Computed values

ScInO3(11-20) [No. 161], 8.1 Å film | r2SCAN | surface energy: 1.55 J m⁻²